DFT results

Q: What does r2SCAN give for Ta2NbPd8 in C2/m?
A: The wavelength (dip in reflectance) is 450 nm and the reflectance (dip in reflectance) is 53 %.

Task: estimate the r²SCAN+rVV10 result for orthorhombic CuGaP$_2$Cl$_4$ in Ccce.
Answer: electron mass within layers 12 m_e, electron density of states mass 8.9 m_e, effective density of conduction states at 300 K 6.6e+20 per cm³, distance to the next conduction band 0.00 eV, hole mass 39 m_e and hole mass within layers 40 m_e

Q: What does r2SCAN give for orthorhombic Sc$_3$Mn$_2$Si$_3$ in Cmcm?
A: The mean Bader basin volume (Sc) is 11.7 Å³, the mean Bader basin volume (Mn) is 15.5 Å³ and the mean Bader basin volume (Si) is 23.1 Å³.

Task: estimate the HSE06 result for monoclinic Mg(ClO$_4$)$_2$·2H$_2$O in C2/m.
Answer: computed band gap 7.83 eV

Q: What does r²SCAN+rVV10 give for Na8SiSb4 in Fd-3m?
A: The mean Bader basin volume (Na) is 11.5 Å³, the mean Bader basin volume (Si) is 20.6 Å³ and the mean Bader basin volume (Sb) is 63.3 Å³.

Q: What does r²SCAN+rVV10 give for cubic KAt in Fm$\bar{3}$m?
A: The energy of formation is -1.49 eV/atom.

Task: estimate the r2SCAN result for rhombohedral Ti$_3$ON in R3c.
Answer: mean Bader charge (Ti) 1.13 e, mean Bader charge (O) -1.47 e and mean Bader charge (N) -1.93 e

Task: estimate the r²SCAN+rVV10 shifted to the HSE06 gap result for cubic CaSc$_2$Se$_4$ in Fd$\bar{3}$m.
Answer: refractive index at long wavelengths 2.45, electronic permittivity 5.98, refractive index at 589 nm 2.65, onset of direct absorption at 1 per μm 2.77 eV, computed onset above band gap 0.16 eV and onset of direct absorption at 10 per μm 3.19 eV